{"formula": "surface reaction N2H4* → NH2NH* + H* over Ru(0001) in the presence of 1.9 adsorbed acac groups per nm²", "case": "1.59 nm² cell, acac: acetylacetonate", "xc": "optB88-vdW//rev-vdW-DF2", "remark": "the same calculation in rev-vdW-DF2 missed its lab check on clean surfaces' barriers; the barrier may be far too high, as the path may not begin at the reactant's lowest pose", "activation barrier from the adsorbed reactant [eV]": 1.53, "reverse activation barrier from the separately adsorbed products [eV]": 1.42}
{"formula": "AlF2* → AlF* + F* on Mo(111)", "xc": "RPBE//rev-vdW-DF2", "activation barrier from the adsorbed reactant [eV]": 0.50}
{"formula": "CH2CHCHCO* → CHCHCHCO* + H* on Rh(111)", "xc": "optB88-vdW//rev-vdW-DF2", "remark": "the same calculation in rev-vdW-DF2 missed its lab check", "activation barrier from the adsorbed reactant [eV]": 0.69, "energy of the transition state relative to the gas-phase reactant [eV]": -2.18}
{"formula": "CHCHCHCCH* → CHCCHCHC* + H* on Cu(111)", "xc": "RPBE//rev-vdW-DF2", "activation barrier from the adsorbed reactant [eV]": 1.18}
{"formula": "CCH2CH2C* → CCH2CHC* + H* on Ir(111)", "xc": "r2SCAN+rVV10//rev-vdW-DF2", "remark": "the same calculation in rev-vdW-DF2 missed its lab check", "activation barrier from the adsorbed reactant [eV]": 0.93}
{"formula": "formation of CHCC* and an adsorbed hydrogen atom from CHCHC* on silicon-terminated C49-type TiSi2(021) (Miller indices for a < c < b)", "xc": "r2SCAN+rVV10//rev-vdW-DF2", "remark": "the same calculation in rev-vdW-DF2 missed its lab check; a much lower path may exist", "activation barrier from the adsorbed reactant [eV]": 1.60}